DFT results

Task: estimate the DFT (PBE) result for the (100) facet of orthorhombic ordered Ga0.5Al0.5As [Pmn2_1] (8.1-Å-thick slab).
Answer: ionization potential 5.4 eV

Q: What does DFT (PBE) give for rhombohedral MgSnBi2 [R3m]?
A: The density of states within about 0.4 eV of the Fermi level is 0.260 states/eV per atom.

Q: What does DFT (PBE) give for tetragonal CaPd2As2 [I4/mmm]?
A: The formation energy is -0.7 eV/atom.

Q: What does DFT-LDA give for a 2D sheet of rhombohedral PtNiSe2 [R3m] (1-layer slab)?
A: The density of states within about 0.2 eV of the Fermi level is 0.648 states/eV per atom.

Task: estimate the rVV10 result for a 2D sheet of monoclinic NbSnS3Se [Cm] (1-layer slab).
Answer: cleavage energy 0.4 J/m2

Task: estimate the PET-OMAD-S (machine-learned potential) result for InGa2Sb2Bi [P3m1].
Answer: elastic constant C44 18.64 GPa

Task: estimate the HSE06 hybrid DFT result for a 2D sheet of BiSbSTe2.
Answer: calculated widest gap near the Fermi level 1.173 eV and calculated gap between filled and empty levels 1.173 eV

Task: estimate the PBE+D3 result for a 2D sheet of rhombohedral ordered In0.5Ga0.5S0.5Se0.5 [R3m] (2-layer slab).
Answer: ionization potential 5.8 eV

Task: estimate the DFT-LDA result for the neutral S self-interstitial in trigonal TaWS2Se2 [P3m1] (24-atom cell, chemical potentials of the pure elements) (remark: doubtful: it includes the strain energy of another functional's geometry).
Answer: formation energy 0.9 eV

Task: estimate the DFT (PBE) result for the (110) facet of zinc blende aluminum phosphide (15.5-Å-thick slab) (remark: doubtful: it includes the strain energy of another functional's geometry).
Answer: surface energy 0.9 J/m2

Q: What does DFT (PBE) give for the (110) facet of monoclinic K2MgMnF6 [C2/m] (6.2-Å-thick slab)?
A: The ionization potential is 3.8 eV.

Q: What does PET-OMAD-S (machine-learned potential) give for a neutral C antisite on the P site in trigonal Nb4BCP2 [P-3m1] (32-atom cell, chemical potentials of the pure elements)?
A: The formation energy is 2.4 eV.

Q: What does DFT (PBEsol) give for the (110) facet of NaCl-type thorium monosulfide (6.0-Å-thick slab) (remark: doubtful)?
A: The density of states within about 0.2 eV of the Fermi level is 1.042 states/eV per atom.

Q: What does DFT-LDA give for the (311) facet of γ-nickel (5.2-Å-thick slab)?
A: The density of states within about 0.2 eV of the Fermi level is 1.837 states/eV per atom, the spin polarisation near the Fermi level is -74.40 % and the largest spin moment on one atom is 0.679 μB.

Task: estimate the PW91 result for the (100) facet of tetragonal YSc2InN4 [I-4m2] (11.6-Å-thick slab).
Answer: electron affinity 2.5 eV

Task: estimate the LAK result for a film with its surfaces parallel to the (10-10) planes of aluminum arsenide (thickness ~14 Å, N replacing the outermost As atoms).
Answer: electron affinity 3.2 eV